Simulation summary

Calculations on Si on Hf's site near the interface of monoclinic HfO2(001) on amorphous SiO2 (3.9 Å into the monoclinic HfO2 from interface 1, at a site bonded to 7 O) with TASK (remark: one site in one model; a metastable level in HSE06; includes a wider rearrangement of the stack; the same calculation in HSE06 missed its lab check) yield a transition level above valence band of monoclinic HfO2 (+1/0) of 0.77 eV.